DFT results

In5Cu10B5Se18Br2 [P1] (middle pair) was studied in r²SCAN, where its interaction energy of the pair (negative for attraction) equals -0.722 eV.
Within r²SCAN, cobalt on the titanium site in columbite TiO2 (6.25% Co) (remark: doubtful: the run may have ended in a false, metastable or unconverged electronic or spin state) is found to have a net spin moment of the cell of 5 μB and a largest spin moment on one atom of 3.147 μB.
CrB-type TiB was studied in HSE, where its theoretical band gap equals 0.00 eV. Experiment gives TiB (Pnma) a band gap of 0 eV (a metal, no gap).
Within r²SCAN, zinc on the lithium site (site 1 of 2) in Li4RbCsAs2 [Pmm2] (1 in 16) is found to have a lattice constant a of 4.441 Å, a lattice constant b of 7.077 Å, a lattice constant c of 6.762 Å, a mean distance from the doped site to its 6 nearest neighbours of 2.588 Å and a change in volume per atom of 2.153 %.
Within WC, lanthanum on the molybdenum site (site 2 of 2) in beta′-MoO3 [P21/c] (1 in 8) is found to have a net spin moment of the cell of 3 μB and a largest spin moment on one atom of 0.498 μB.
A neutral phosphorus vacancy defect in AgNa2PO4 [I-42m] (32-atom cell, from the pure elements) was studied in MS2 (remark: doubtful: it includes the strain energy of another functional's geometry), where its formation energy equals 11.95 eV.
a CdAg2SiS3Te(010) slab [Cm] (3.9 Å film) was studied in optB88-vdW, where its ionization energy equals 5.36 eV.
Within DFT-LDA, ZrNa2Cl6 [R-3] (remark: doubtful) is found to have an electron effective mass of 2.96 electron masses.
In substituting for Sn in Sr4SnO6 [R-3c] (1 in 4) was studied in GGA-PBEsol, where its net spin moment of the cell equals 1 μB and its largest spin moment on one atom equals 0.088 μB.
Within r²SCAN, a neutral Cl vacancy (next to 2 Mg and 1 V) in MgV2Cl6 [C2/m] (27-atom cell) (remark: not the ground state) is found to have a theoretical widest gap near the Fermi level of 1.499 eV and a theoretical gap between filled and empty levels of 1.499 eV.
Within GW (G0W0 from r²SCAN), vacancy-ordered double perovskite PtRb2Cl6 [Fm-3m] is found to have a theoretical widest gap near the Fermi level of 4.399 eV and a theoretical gap between filled and empty levels of 4.399 eV.
Lutetium on the yttrium site (next to 2 Al, 10 Y and 1 Zn) in Al2ZnY8 [P-1] (1 in 24) was studied in r²SCAN, where its lattice constant a equals 5.086 Å, its lattice constant b equals 6.732 Å, its lattice constant c equals 9.573 Å, its mean distance from the doped site to its 13 nearest neighbours equals 3.507 Å and its change in volume per atom equals -0.521 %.
Within PET-OMat-S (machine-learned potential), BaLa2Co [R3m] is found to have a volume of 37.4 Å³ per atom.
Platinum on the tungsten site in WAs2 [C2/m] (8.33% Pt) was studied in mBEEF, where its density of states within about 0.4 eV of the Fermi level equals 0.380 states/eV per atom.
Sn substituting for Se in Ag3NO3Se [R3c] (1 in 4) was studied in PBEsol+D3(BJ) (remark: doubtful: the moment doesn't fit the electron count, so bands are partly filled on this k-mesh), where its net spin moment of the cell equals 1.492 μB and its largest spin moment on one atom equals 0.120 μB.
A neutral Au vacancy (site 3 of 4) in CaAu4Al8Si [P4mm] (28-atom cell) was studied in r²SCAN, where its mean outward shift of the defect site's first shell of neighbours equals -0.112 Å and its largest shift of a host atom equals 0.122 Å.
Neutral antisite indium on the scandium sublattice (site 2 of 2) in InSc5Y2N8 [P4/mmm] (32-atom cell, from the pure elements) was studied in r²SCAN+D3(BJ)-ATM, where its formation energy equals 4.62 eV.
Within r²SCAN, Sr2Zn5Sn3 [P4mm] is found to have a lattice constant a of 4.478 Å and a lattice constant c of 11.59 Å.
Cadmium on the gold site in Sn4AuNi2 [R-3m] (1 in 4) was studied in r²SCAN+SOC, where its density of states within about 0.4 eV of the Fermi level equals 0.366 states/eV per atom.
a La3P2S(11-20) slab [P-3m1] (8.4 Å film) was studied in r²SCAN, where its work function equals 2.67 eV.
Within r²SCAN+D3(BJ), a neutral Nb vacancy in NbWGe2Si2 [P4mm] (24-atom cell) is found to have a density of states within about 0.4 eV of the Fermi level of 0.331 states/eV per atom.
Within mBEEF, neutral antisite zirconium on the niobium sublattice in NbTiZr4N6 [P3m1] (48-atom cell, from the pure elements) (remark: doubtful: it includes the strain energy of another functional's geometry) is found to have a formation energy of -1.93 eV.
Within r²SCAN+SOC, the (10-10) surface of CaIrSn [P-62m] (18.6 Å film) is found to have a density of states within about 0.2 eV of the Fermi level of 0.454 states/eV per atom.
Within GAM, an Ag2Pd(100) slab [Pnma] (11.5 Å film) is found to have a theoretical band gap of 0.00 eV.